Computed values

## RuGa6 (space group Cmcm, orthorhombic)
r2SCAN meta-GGA results
formation energy from the elements: -0.1 eV per atom

## Ba2(CN2)Br2 (space group C2/m, monoclinic)
r2SCAN+rVV10 results
formation energy from the elements: -1.7 eV per atom

## PuAm2O6 (space group P-3m1, trigonal)
r2SCAN meta-GGA results
formation energy from the elements: -3.3 eV per atom

## BaSn6Te8 (space group P-3, trigonal)
r2SCAN+rVV10 results
formation energy from the elements: -0.4 eV per atom

## FeSb2 (space group I4/mcm)
r2SCAN meta-GGA results
formation energy from the elements: 0.2 eV per atom
observed: FeSb2 (Pnnm): formation enthalpy = -15.1 kJ/mol, or -0.0522 eV/atom (298 K)

## Li4RuO5 (space group C2/c, monoclinic)
r2SCAN meta-GGA results
formation energy from the elements: -1.8 eV per atom

## ScPt5Si (space group P4/mmm, tetragonal)
r2SCAN meta-GGA results
formation energy from the elements: -1.0 eV per atom

## C8H9CuF8N4Sb (space group P4/nmm)
r2SCAN+rVV10 results
formation energy from the elements: -0.8 eV per atom

## Y2MgIrO6 (space group P21/c, monoclinic)
r2SCAN meta-GGA results
formation energy from the elements: -2.8 eV per atom

## Na2WCl6 (space group P21/c, monoclinic)
r2SCAN+U+rVV10 results
formation energy from the elements: -1.5 eV per atom

## Nb3V8Ru (space group R3m)
r2SCAN meta-GGA results
formation energy from the elements: -0.1 eV per atom

## Fe5Ga3Si2 (space group Cmcm, orthorhombic)
r2SCAN meta-GGA results
formation energy from the elements: -0.1 eV per atom